{"compound": "Ga3BP4", "space_group": "I-42m, tetragonal", "system": "I-42m order", "method": "HSE06 hybrid DFT", "calculated VBM–CBM gap [eV]": 1.91}
{"compound": "Lu2CoGa8", "space_group": "P4/mmm, tetragonal", "method": "DFT-LDA", "remark": "doubtful: it includes the strain energy of another functional's geometry", "enthalpy of formation [eV/atom]": -0.52}
{"compound": "Ir2Rh4Al3Ga3", "space_group": "Pmmm, orthorhombic", "system": "+0.8% uniaxial strain along [100]", "method": "GGA-PBEsol", "strain energy Es [meV/atom]": 0.463, "σ (uniaxial, tension positive) [GPa]": 1.148}
{"compound": "ErNiGa5", "space_group": "P4/mmm", "method": "SevenNet-0 (machine-learned potential)", "bulk modulus B [GPa]": 76}
{"compound": "C5H13O3P", "space_group": "P21/c, monoclinic", "system": "at 2 GPa", "method": "rMS-RPBEl", "calculated VBM–CBM gap [eV]": 5.84}
{"compound": "MnGa2BiO8", "space_group": "Cmmm, orthorhombic", "method": "TM", "magnetization M [Bohr magnetons per atom]": 0.17}
{"compound": "La3Pd4Cu4", "space_group": "Immm, orthorhombic", "system": "+0.5% uniaxial strain along [100]", "method": "SevenNet-0 (machine-learned potential)", "volume per atom [Å3/atom]": 19.8}
{"compound": "Pb2ZnSTe2", "space_group": "I4/mmm, tetragonal", "method": "GGA-PBEsol", "volume per atom [Å3/atom]": 29.4}
{"compound": "Fe2IrRh3Pt3", "space_group": "Cm", "system": "+1.5% biaxial strain in the (010) plane", "method": "GGA-PBEsol", "remark": "not the ground state", "a-axis length [Å]": 8.567, "lattice parameter b [Å]": 3.756, "length of lattice vector c [Å]": 8.156, "density [g cm⁻³]": 15.94, "mean nearest-neighbour (NN) spacing [Å]": 2.667, "shortest bond length from Rh to its first coordination sphere [Å]": 2.659}
{"compound": "MgPb3SnTe5", "space_group": "R-3m, rhombohedral", "system": "R3m order with 14% unlike pairs", "method": "HSE06 hybrid DFT", "remark": "doubtful: it includes the strain energy of another functional's geometry", "total energy minus that of the R3m configuration in which 29% of pairs are unlike [meV/atom]": -1.004}
{"compound": "Ag2Zn3Tl3", "space_group": "R32, rhombohedral", "method": "r2SCAN meta-GGA", "density [g cm⁻³]": 10.21, "mean nearest-neighbour (NN) spacing [Å]": 2.780, "a-axis length [Å]": 7.832, "length of lattice vector c [Å]": 9.417, "avg. NN distance at the Tl site (14 neighbors) [Å]": 3.236}
{"compound": "niobium monosulfide", "space_group": "Fm-3m, cubic", "method": "MS-PBEl", "electronic density of states near the Fermi level (within about 0.2 eV) [states/eV per atom]": 0.898, "mean magnitude of the group velocity on the Fermi surface [10⁵ m/s]": 7.242, "E − E(NiAs-type) [meV/atom]": 509.9}
{"compound": "MnPd2In", "space_group": "Fm-3m", "system": "+1% biaxial strain in the (001) plane", "method": "r2SCAN meta-GGA", "volume per atom [Å3/atom]": 16.2}
{"compound": "CaIn", "space_group": "Pm-3m", "method": "GGA-PBEsol", "volume per atom [Å3/atom]": 27.4}
{"compound": "AuCu3-type PuAl3", "method": "TM", "electronic density of states near the Fermi level (within about 0.4 eV) [states/eV per atom]": 1.007, "highest spin moment of any atom [μ_B]": 5.117}
{"compound": "HfRu4Zn2Ge", "space_group": "P4/mmm, tetragonal", "method": "r2SCAN meta-GGA", "a-axis length [Å]": 4.303, "length of lattice vector c [Å]": 6.147, "density [g cm⁻³]": 11.47, "mean nearest-neighbour (NN) spacing [Å]": 2.613}